Calculated properties

InAcSi [P-6m2] | r2SCAN | volume 27.7 Å³ per atom